DFT results

derived from r2SCAN and from AFQMC on cohesion (with the RPA's size correction) predicts that WMg3N4 (Pmn2_1, orthorhombic) has a cohesive energy by AFQMC per volume of 0.4 eV/Å³.